At the r2SCAN meta-GGA level, N substituting for O (N_O) in BaB₂PbO₆ (R3̄, rhombohedral) (1 out of 24) shows an energy of substitution of 4.66 eV.

According to DFT (PBEsol), P substituting for O (next to 1 Bi) in KBa2BiO5 (Immm) (1 in 20) has an energy of substitution of 4.60 eV.

At the WC level, Ti substituting for In (Ti_In) in Cu₂InAlS₂Se₂ (P1, triclinic) (1 out of 4) (remark: doubtful: it includes the strain energy of another functional's geometry) shows an energy of substitution of -0.79 eV.

According to WC, Sr substituting for Ba (Sr_Ba) in BaAg₂Sb₂ (Cmme, orthorhombic) (1 out of 6) (remark: doubtful: it includes the strain energy of another functional's geometry) has an energy of substitution of 0.41 eV.

According to DFT (PBEsol), Lu substituting for Sc (Lu_Sc) (next to 4 As and 2 Se) in Sc₅As₂Se₂ (Cmce, orthorhombic) (1 out of 20) has an energy of substitution of 0.46 eV.

At the HSE06 hybrid DFT level, Bi substituting for Ta (Bi_Ta) in B-Ta₂O₅ (1 out of 8) shows an energy of substitution of 8.47 eV.

According to PET-MAD-S 1.6 (machine-learned potential), vanadium substituting for Ti (next to 5 C and 1 N) in TiHfCN (P4mm, tetragonal) (1 out of 12) has an energy of substitution of 1.36 eV.

According to r2SCAN meta-GGA, Pt substituting for Nb in rock-salt NbC (Fm-3m) (1 in 27) (remark: doubtful) has an energy of substitution of 5.04 eV.